With DFT-HSE06, we obtain for Na$_2$PaBr$_6$ in No. 136 a calculated E$_g$ of 3.38 eV.

With DFT-r2SCAN, we obtain for Ge$_{2}$O$_{8}$PaSm in I$\bar{4}$m2 (remark: 4f levels left out) a calculated E$_g$ of 3.48 eV.

Calculations on CaNiGa in Pnma with DFT-r2SCAN yield a calculated E$_g$ of 0.00 eV.

With DFT-HSE06, we obtain for C$_{24}$H$_{36}$F$_3$NO$_2$ in No. 1 a calculated E$_g$ of 5.34 eV.

Calculations on VO(OH)2 in C2/c with DFT-HSE06 yield a calculated E$_g$ of 3.06 eV.

Calculations on SrMg$_2$Al$_2$N$_4$ in No. 8 with DFT-HSE06 yield a calculated E$_g$ of 3.67 eV.

With DFT-HSE06, we obtain for KTlAg$_2$Br$_6$ in No. 146 a calculated E$_g$ of 1.27 eV.

Calculations on ordered NaIn$_{0.75}$Ga$_{0.25}$O$_2$ in No. 166 with DFT-HSE06 yield a calculated E$_g$ of 3.75 eV.

With DFT-HSE06, we obtain for TlAgSeO$_4$ in No. 82 a calculated E$_g$ of 3.96 eV.

Calculations on CsMnScSe$_3$ in No. 63 with DFT-HSE06 yield a calculated E$_g$ of 2.56 eV.

Calculations on KAuI$_2$ (potassium diiodoaurate) in No. 166 with DFT-HSE06 yield a calculated E$_g$ of 4.06 eV.

Calculations on C$_{13}$H$_8$O$_3$S in No. 15 with DFT-HSE06 yield a calculated E$_g$ of 3.64 eV.

Calculations on Eu$_3$S$_2$F$_4$ in No. 139 with DFT-r2SCAN yield a calculated E$_g$ of 0.00 eV.

With DFT-HSE06, we obtain for ordered Sc$_2$CTe$_{0.5}$Se$_{0.5}$ in No. 187 a calculated E$_g$ of 0.00 eV.

Calculations on Ra$_2$H$_3$Cl in No. 164 with DFT-HSE06 yield a calculated E$_g$ of 3.34 eV.

With DFT-HSE06, we obtain for NH$_4$BAsO$_4$F in No. 9 a calculated E$_g$ of 6.86 eV.